rMS-RPBEl gives Cu2 Mg6 Pd1 (P-3m1) a volume per atom of 18.0 Å³ per atom. PBEsol+DMFT gives Au3 Pt1 Ru2 V2 (Fmmm) a maximum dynamically screened moment of a d shell in the paramagnetic state of 0.975 μ_B, a max. instantaneous d moment of 2.105 μ_B and a m*/m_band of 1.800. DFT (r2SCAN) gives Ca2 Ga1 La1 N1 (P4/mmm) a N(E) within ~0.2 eV of E_F of 0.972 states/eV per atom, a directionally averaged bare plasma frequency of 3.010 eV, a ħω_p,ab of 3.138 eV, a Drude plasma frequency for light polarized along c of 2.737 eV, a ⟨ρλ⟩ (orientational average) of 17.61 10⁻¹⁶ Ω m² and a product of resistivity and electron mean free path in the ab plane of 17.64 10⁻¹⁶ Ω m². r2SCAN+D3(BJ) gives Bi1 Sb1 Te3 (P2/m) (P = 0.5 GPa) a lowest optical phonon frequency at Γ (imaginary shown as negative) of 35.97 1/cm.